Calculated properties

According to scalar-relativistic MP2, an isolated pair of neutral C and Ne atoms (lowest electronic state found, head-on collision, by centre-of-mass energy) (remark: not checked against measurements) has a closest-approach distance at 1 eV of 1.685 Å, a closest-approach distance at 3 eV of 1.361 Å, a closest-approach distance at 10 eV of 1.035 Å, a closest-approach distance at 30 eV of 0.807 Å, a closest-approach distance at 100 eV of 0.594 Å and a closest-approach distance at 300 eV of 0.4198 Å.